First-principles data

crystal & symmetry & system & functional & remark & result \\
\hline
TaSiAs & P4/nmm & (100) surface, 5.2 Å film & PBEsol & - & work function 4.70 eV \\
ordered Na0.75Li0.25Ge2N3 & Cm & - & PET-OMat-S (machine-learned potential) & - & shear modulus (Hill average) 78.59 GPa; Young's modulus (Hill average) 195.9 GPa; highest zone-centre vibration of the computed cell 909.8 cm⁻¹; energy of mixing from LiGe2N3 and NaGe2N3 in the Cmc21 structure 9.643 meV/atom; Poisson's ratio (Hill average) 0.247; longitudinal speed of sound in a polycrystal 7.105 km/s \\
Pb4HgPt & I422 & (1 0 0) facet, 15.1 Å film & r²SCAN & doubtful: it includes the strain energy of another functional's geometry & surface energy 0.35 J/m² \\
LaSiGeNbO8 & I-4m2 & - & r²SCAN & - & formation energy -2.73 eV per atom \\
ZnMg5S6 & Cmmm & neutral missing Mg atom (site 3 of 3), 24-atom cell & LDA & - & largest spin moment on one atom 0.002 μB \\
PbSO3 & - & sheet & PBE & - & ionization potential 5.73 eV \\
hcp aluminum & P6_3/mmc & (10-10) facet, 12.4 Å film & PBE & - & mean distance to the nearest neighbour 2.807 Å; distance between the film's outermost nuclei 10.37 Å; shortest distance between two atoms 2.791 Å \\
ReMo3S8 & Pmm2 & neutral missing S atom (site 4 of 4), 24-atom cell & GFN1-xTB (tight binding) & doubtful: it relaxed to a cell whose proportions differ from the given one's by over 8% & density of states within about 0.4 eV of the Fermi level 0.211 states/eV per atom \\